Simulation summary

cubic GaN | HSE06 | calculated direct band gap 3.00 eV; vs expt.: band gap = 3.3 eV (zincblende, low temperature)
rhombohedral Sb2Te3 (R-3m) | r²SCAN0 | calculated direct band gap 1.32 eV
Mg2Pb (Fm-3m), on the r2SCAN structure | r²SCANh | calculated direct band gap 0.98 eV
chalcopyrite-type ZnSnSb2 | r²SCAN0 | calculated direct band gap 1.35 eV; vs expt.: band gap = 0.4 eV (chalcopyrite)